a-InGaZnO$_{4}$ (low density, 5.53 g/cc), O atom (bonded to 1 Ga and 2 Zn; 3.39 Å from the defect) at interstitial H (charge -1; as a hydroxyl; nearest metals In at 2.5 Å, Ga at 2.5 Å, Ga at 2.6 Å, Zn at 2.6 Å and In at 3.1 Å) by r²SCAN (remark: such values missed their lab check; a learned potential made the glass; metals trap two of the electrons, and in HSE06 such forms are almost never as stable as charge +1; includes a lasting rearrangement of the glass) -> ¹⁷O QCC (C_Q) 5.99 MHz, asymmetry parameter η of the electric field gradient tensor 0.03